Calculated properties

| crystal | system | theory | remark | result |
|---|---|---|---|---|
| thermal atomic layer deposition of Mo on Mo(111) from MoF6 and SiH4, with MoF6 dosed first | doses: 10 Pa for 2 s then 100 Pa for 10 s, with 5 s purges | a mean-field microkinetic model on optB88-vdW//rev-vdW-DF2 (worse than guessing on published processes) | this model missed its lab check; some by-products' volatility is assumed; saturation is unsure, as dense layers rebuild the surface; self-limited growth | net growth per cycle (GPC) of Mo at 300 °C 1.4 atoms/nm²; net growth per cycle (GPC) of Mo at 400 °C 4.7 atoms/nm² |
| thermal-mode ALD of Mo5Si3, step 1 MoF6, step 2 SiH4, step 3 H2, on the Si-terminated Mo5Si3(110) growth surface | doses: 10 Pa for 2 s then 100 Pa for 10 s then 100 Pa for 10 s, with 5 s purges | a mean-field microkinetic model on rev-vdW-DF2 (worse than guessing on published processes) | this model missed its lab check; some by-products' volatility is assumed; saturation is unsure, as dense layers rebuild the surface; no growth of Mo5Si3; that may be false, as this functional puts deposition too far uphill | net growth per cycle (GPC) of Mo at 100 °C 0.00 atoms/nm²; net growth per cycle (GPC) of Si at 100 °C 0.00 atoms/nm² |